DFT results

Measurements on La2Se3 (I-43d) find a formation enthalpy of -933.5 kJ/mol, or -1.935 eV/atom. When lanthanum sesquiselenide [P-3m1, no. 164] is calculated with DFT (r2SCAN), the enthalpy of formation is -2.27 eV/atom.
We ran DFT (PBE) on zirconium sesquioxide [Pnma, no. 62] and found that its enthalpy of formation is -3.02 eV/atom.
When Ag3TaS4 [P-43n] is calculated with DFT (r2SCAN), the enthalpy of formation is -0.49 eV/atom.
In the lab, GaSe (phase not stated) shows a formation enthalpy of -146.4 kJ/mol (298 K). We ran DFT (PBE) on gallium(II) selenide [Fm-3m, no. 225] and found that its enthalpy of formation is -0.37 eV/atom.
When ordered Ta0.5Nb0.5S2 [P-6m2, no. 187] is calculated with rev-vdW-DF2, the enthalpy of formation is -1.13 eV/atom.
When Heusler Pd2ZrAl [Fm-3m, no. 225] is calculated with DFT (r2SCAN), the enthalpy of formation is -0.82 eV/atom.
When ZnMnCrO4 [P43] is calculated with DFT (r2SCAN), the enthalpy of formation is -2.11 eV/atom.
We ran DFT (PBE) on Mn4Co4NiSn [R-3m, no. 166] and found that its enthalpy of formation is -0.03 eV/atom.
When CaYb2Mg3Si3 [Amm2, no. 38] is calculated with DFT (r2SCAN), the enthalpy of formation is -0.52 eV/atom.
When Gd2Cr3Pt15 [R-3m, no. 166] is calculated with DFT (r2SCAN), the enthalpy of formation is -0.56 eV/atom.
We ran DFT (PBE) on EuNi4B4 [P4_2/n, no. 86] and found that its enthalpy of formation is -0.35 eV/atom.
When MgPt3S4 [Pm-3n] (no spin) is calculated with DFT (r2SCAN), the enthalpy of formation is -0.66 eV/atom.
When Ni4O5 [I4/m, no. 87] is calculated with DFT (r2SCAN), the enthalpy of formation is -1.04 eV/atom.
When Li4SnO4 [C2/m, no. 12] is calculated with DFT (r2SCAN), the enthalpy of formation is -2.05 eV/atom.
When HfO2 (monoclinic, P21/c) is measured, the formation enthalpy is -1144.7 kJ/mol (298 K). When hafnia [P4_2/nmc, no. 137] (ISPIN = 1) is calculated with DFT (r2SCAN), the enthalpy of formation is -3.75 eV/atom.
We ran r2SCAN+rVV10 on BaPtSb [P6_3/mmc, no. 194] and found that its enthalpy of formation is -1.06 eV/atom.